crystal & space group & case & method & remark & log10 of the solubility in S atoms per host atom (100 °C) & log10 of the solubility in S atoms per host atom (400 °C) & log10 of the solubility in S atoms per host atom (800 °C) \\
\hline
molybdenum disilicide (MoSi$_2$) & I4/mmm, no. 139 & sulfur interstitial defect ($\mathrm{S_{i}}$), p(H$_2$S) = p(H$_2$) = 1 bar, assuming no compound formation & PBEsol on rescaled r2SCAN geometries & not checked against measurements & -86.7 & -49.2 & -31.6 \\
tantalum (Ta) & Im$\bar{3}$m, no. 229 & S–vacancy complex, vacancies in thermal equilibrium, H$_2$S and H$_2$ partial pressures of 1 bar each, neglecting compound formation & PBEsol on rescaled r2SCAN geometries & not checked against measurements & -4.6 & -3.2 & -2.4 \\